1. amorphous SiBCN (hydrogen content 8 at.%, cell composition Si28B24N54C8H10), reaction B-C + H2O → B-OH + H-C of one molecule with one B-C bond, via the lowest-energy TS located among the bonds studied: r2SCAN+rVV10 (remark: barely checked against measurements; the glass is a bond-switching model; this glass's gap and easiest reactions may be those of defects; probably about 0.2 eV too low, to judge by coupled cluster on molecules; the molecule may have easier ways to react) energy barrier relative to the most stable pre-reaction complex at the bond 0.99 eV
2. a-Al2O3 (7.2 OH/nm²), I atom (bonded to Ti) of intact adsorbed TiI4, areal coverage of 0.90 per square nanometer: PBEsol ΔSCF on r2SCAN+rVV10 geometries (remark: its lab check passed, but had no case like this; one small patch, and a learned potential made the glass; the surface is metastable, as it has a lower form; partly dissociated, with a bond stretched by over 18%; a bond of the surface opens) I 3d5/2 core ionization energy (relative to the vacuum level of the surface with no adsorbate, calibrated using one experimental peak) 623.43 eV
3. Be-Si co-doped wurtzite AlN with 8.33% Be and 8.33% Si on the cation sites, σ = 0, single SQS configuration, Al40Be4Si4N48: PBEsol (remark: the same calculation in r2SCAN+rVV10 missed its lab check) thickness-extensional coupling factor squared, k_t² 6.8 %
4. surface step Al(CH3)* + H* → Al* + CH4* on a RhAl(110) surface terminated by both Al and Rh: RPBE//rev-vdW-DF2 E_act vs. separately adsorbed reactants 1.94 eV
5. bare Al(111), C atom (in C2H6Ga; bonded to 3 H and Ga; one of 2 alike) of reacted GaMe3 (split into C2H6Ga (on Al) and CH3 (on Al)), coverage 0.91 per nm²: RPBE ΔSCF on r2SCAN+rVV10 geometries (remark: its lab check passed, but had no case like this; other products may be lower) EB(C 1s) (EF = 0, calibrated to one experimental line) 283.48 eV
6. clean Pt(111) surface, one impact of a neutral 6.8 eV Xe atom, θi = 30° from the normal, impact parameters b1 = 0.97 Å and b2 = 1.60 Å (both top-layer Pt), Ts = 0 K, at F_max on the projectile: RPBE on r2SCAN geometries (remark: not checked against measurements; one trajectory, not a mean) potential energy U, with U = 0 for the slab at rest and the projectile infinitely far away 4.50 eV
7. Cl-covered Si(001)-2×1, with one C atom just under the site, reaction GeH4(g) + Cl* → H* + GeH3Cl(g) (exchange with a surface group; the two bonds swap partners) at a surface Si atom, 2.36 nm² cell: rev-vdW-DF2//r2SCAN+rVV10 (remark: not checked against measurements) barrier height referenced to the adsorbed state 1.45 eV, transition-state energy relative to the separated reactants 1.31 eV, energy barrier of the reverse surface reaction, from adsorbed products 1.35 eV, effective energy barrier including the desorption step (largest climb from any state to any later state) 1.45 eV
8. a-SiO2 (4.1 OH/nm²), HfCl4 adsorbed, A = 1.45 nm², P = 10 Pa: transition-state theory on r2SCAN+rVV10 (remark: not checked against measurements; one patch of a glass that a learned potential made; the slab has a lower form) log10 θ_mol,eq (fractional, non-reactive) at 250 °C -1.6
9. antipolar Pbca-HfO2 with 6.25% of the host cations replaced by erbium and 1.56% of the oxygen sites left vacant to compensate, σ = 0, single SQS configuration, Hf30Er2O63: PBEsol (remark: not checked against measurements) energy difference from the polar Pca2_1 phase, E − E(Pca2_1) -10.9 meV per formula unit
10. Ir(CH2CHCH2)(CO)2(ads) → Ir(CO)2(ads) + CH2CHCH2(ads) on IrSi(011) with Si termination, axes b < a < c: rev-vdW-DF2 (remark: this method missed its lab check) ETS − EIS, with the adsorbed reactant as initial state 0.07 eV
11. wurtzite AlN with P on 4.17% of the anion sites, stress-free, Al48P2N46 cell: PBEsol (remark: not checked against measurements) cell parameter a 3.144 Å, lattice constant c 5.028 Å
12. Ge(100)-(2×1) surface made up of H–Ge–Ge–OH dimers with all OH groups on one side of the row, band of the skeletal bend at N bonded to two C and Hf (mixed with the skeletal bend at Hf bonded to three N and O; rock of CH3 bonded to C; 2 modes per cell) at the reacting site after the step O-H* + Hf(NEtMe)4 → O-Hf(NEtMe)3* + HNEtMe, computational cell 1.3 nm² in area: rev-vdW-DF2 (remark: not checked against measurements; the product may have lower forms) per-cell infrared absorption intensity for light polarized normal to the surface 3.3 km/mol
13. gas-phase reaction CH2CHCHO → CH2CH + HCO: a collision-limit estimate on ωB97M-V//PBE0-D3(BJ) with Lindemann falloff (remark: not checked against measurements) log10 of the upper limit to the rate constant in s⁻¹ at 300 °C in 100 Pa of N2 -18.3
14. cleavage of hydrogen from surface-bound HN(CH3)2, with N(CH3)2 and H both staying adsorbed, on NiSi2(111) terminated by silicon: rev-vdW-DF2 (remark: this method missed its lab check) ETS − EIS, with the adsorbed reactant as initial state 1.04 eV, apparent activation energy relative to the gas-phase reactant -0.13 eV
15. Na-Ga co-doped wurtzite ZnO with 4.17% Na and 4.17% Ga on the cation sites, σ = 0, single SQS configuration, Zn44Na2Ga2O48: r²SCAN (remark: the same calculation in r2SCAN+rVV10 missed its lab check) in-plane optical dielectric constant (perpendicular to c) 4.23, extraordinary component of the high-frequency dielectric tensor, E ∥ c 4.28
16. hafnium mononitride (space group Fm-3m, no. 225), point defect Ag_i: r²SCAN (remark: not checked against measurements; it pushes an atom of N off its site) impurity formation energy of Ag with μ_Ag = E_bulk(Ag) 10.94 eV
17. otherwise Cl-terminated Si(001)-(2×1), reaction GeH4(g) → GeH3* + H* (dissociative adsorption) at the two atoms of one dimer (bare Si and bare Si), slab model with a 2.36 nm² lateral cell: HSE06-D3(BJ)//r2SCAN+rVV10 with a ωB97M-V cluster correction (remark: r2SCAN+rVV10 missed its lab check on barriers) barrier height referenced to the adsorbed state 0.39 eV, transition-state energy relative to the separated reactants -0.27 eV, backward reaction barrier 2.34 eV
18. gas-phase protolysis Ni(acac)2 + N2H4 → Ni(NH2NH)(acac) + Hacac, Hacac: acetylacetone (enol), acac: acetylacetonate: r2SCAN-D4//ωB97X-D3(BJ) (ωB97X-V for some structures) (remark: the same calculation in ωB97M-V missed its lab check on activation energies; a ground state's spin is unsure; spin-contaminated) TS enthalpy at 298 K relative to separated reactants (singlet pathway, step 2 of 2) 9.2 kJ mol⁻¹
19. gaseous CoOBr, name: bromooxocobalt: binary-encounter-Bethe (BEB) theory on Hartree-Fock orbitals with an ωB97M-V threshold (remark: not checked against measurements; its ionization threshold is unsure; Hartree-Fock's electronic state may differ from DFT's) maximum total electron ionization cross section σ_max 7.91 Å², electron ionization (EI) cross-section peak energy 76 eV
20. isolated ZnO(100) slab of 4 cation planes built from the B1 (Fm-3m) phase, pristine surface: r2SCAN+rVV10 (remark: not checked against measurements; the k-mesh can miss a band edge) electron affinity E_vac − EC (bulk EC, avg. of both faces) 3.73 eV
21. amorphous HfO2 with 6.7 OH per nm², reaction C4H4N* + H2O → pyrrole + OH* at a full inhibitor layer of pyrrole (bound by pyrrole + OH* → C4H4N* + H2O; 3.3 per nm²), 1.19 nm² cell: ωB97M-V//r2SCAN+rVV10 (remark: r2SCAN+rVV10 missed its lab check on layers' densities and losses; a higher saddle may lie on the way; one patch of a glass that a learned potential made) surface reaction barrier starting from the adsorbed state 0.85 eV, transition-state energy relative to the separated reactants -0.25 eV
22. Si_2O≡Si dangling bond near the interface in Si(001)/SiO2/Al2O3, interface 1 (SiO2 on the upper Si(001) face), 0.6 Å into the Si: HISS (remark: one site in one model; one charge is only metastable; the same calculation in HSE06 failed its lab check) thermodynamic transition level ε(0/-1) relative to the Si valence band maximum 1.48 eV
23. Σ59 (3 3 10)[1-10] symmetric tilt grain boundary in bcc W: r²SCAN (remark: not checked against measurements) work of separation relative to the crystal's relaxed free surfaces 5.24 J/m2, bulk cleavage energy on the grain boundary planes 8.04 J/m2
24. gaseous ZrI, name: zirconium monoiodide: ωB97M-V//ωB97X-D3(BJ) Zr 5s component of the MO hosting the attached electron after geometry relaxation of the anion 81 %, Zr 4d component of the MO hosting the attached electron after geometry relaxation of the anion 5 %, excess-electron orbital weight outside the occupied free-atom shells (relaxed anion) 11 %, RMS radius of the excess-electron orbital in the relaxed anion 2.6 Å
25. TiN(111), with a full layer of O in the places of the next N, and H on one O in three, isopropoxodimethylaluminium adsorbed, 0.93 nm² cell: transition-state theory on optB88-vdW//r2SCAN+rVV10 (remark: not checked against measurements) Arrhenius E_des for intact molecular desorption at 250 °C 0.69 eV, log10 of the rate constant for non-dissociative desorption in s⁻¹ at 150 °C 9.6, log10 of the rate constant for non-dissociative desorption in s⁻¹ at 250 °C 11.2, log10 of the rate constant for non-dissociative desorption in s⁻¹ at 350 °C 12.3, log10 of the rate constant for non-dissociative desorption in s⁻¹ at 450 °C 13.0
26. 1.3×10²¹ cm⁻³ N-doped SiC (polytype 4H, P63mc, Si-site dopant fraction 2.78%), charge-neutral periodic doping, quasicubic site bonded to 4 carbon atoms, cell fixed to the undoped r2SCAN lattice, dopant site symmetry m, no spin-orbit interaction: LAK on r2SCAN geometries (remark: not checked against measurements; another form is close in energy, and other methods may prefer it; one dopant per cell can't show mixed charge states) number of delocalized host-band carriers per dopant atom 0.00
27. nickel monosilicide (space group Pnma, no. 62), vanadium atom occupying a Ni lattice site: r2SCAN + defect scattering theory (remark: not checked against measurements) direction-averaged residual resistivity per atomic percent in the dilute limit 29.8 μΩ cm per at.%, Δρ0,a/c in the dilute limit 24.7 μΩ cm per at.%, specific residual resistivity along the b axis (dilute limit) 29.9 μΩ cm per at.%, Δρ0,c per at.% in the dilute limit 34.7 μΩ cm per at.%
28. HfZrO4 (space group P21), interstitial Al, an ordered alloy: G0W0 from r2SCAN + r2SCAN relaxation energies (remark: a lower state may be missing; a charge may not be stable; the host's gap may be too narrow; the carriers probably lie mostly on the host's atoms; not converged with the cell's size; not checked against measurements) donor level (0/+) above Ev 5.04 eV, acceptor level (-/0) above Ev 5.00 eV
29. Cd substituting for Ga in free-standing monolayer GaS: r2SCAN+rVV10 (remark: not checked against measurements) formation energy when neutral (from hcp Cd and solid Ga) 1.48 eV
30. copper (space group Fm-3m, no. 225), freestanding (100) thin film (t = 0.54 nm), 3 monolayers, 300 K, transport along [011]: RPBE on rescaled r2SCAN geometries (remark: not checked against measurements) ballistic electrical conductance per unit transverse length 8.84 G₀/nm, Sharvin conductance per unit area 1.24 ×10¹⁵ S/m², ballistic conductance per area normalized to the bulk value 1.11, bulk-normalized conductivity (CRTA, same τ as bulk) 1.06
31. In replacing one Sn atom in isolated 1L puckered SnS: HSE06 (remark: such sites, shapes and spins missed their lab check) spin magnetic moment per supercell, charge state -1 0.0 μ_B, separation between the In atom and its closest neighbour, S, for q = -1 2.83 Å, Bader charge of the In atom in charge state -1 0.63 e
32. dissociation of adsorbed N2H4 into adsorbed NH2NH and H on Ir(211): optB88-vdW//rev-vdW-DF2 (remark: the same calculation in rev-vdW-DF2 missed its lab check) ETS − EIS, with the adsorbed reactant as initial state 0.70 eV, apparent activation energy relative to the gas-phase reactant -1.31 eV